First-principles data

- MgCl2 (10-14) surface, reaction Mg* + Cl* + Hacac(g) → Mg(acac)* + HCl(g) at a top Mg atom (originally bonded to 5 Cl), lateral cell area of 1.56 nm²: rev-vdW-DF2//r2SCAN+rVV10 (remark: not checked against measurements) reaction energy of the ligand's uptake -0.09 eV
- amorphous InGaZnO4 of low density (5.24 g/cm³), O atom (bonded to 1 In and 2 Ga; 2.76 Å from the defect) at interstitial H (charge -1; as a hydroxyl; nearest metals Zn at 2.7 Å, In at 2.7 Å, Ga at 3.0 Å, Ga at 3.1 Å and In at 3.2 Å): LAK on r2SCAN geometries (remark: such values missed their lab check; a learned potential made the glass; metals trap two of the electrons, and in HSE06 such forms are almost never as stable as charge +1; includes a lasting rearrangement of the glass) quadrupole coupling C_Q of ¹⁷O 3.82 MHz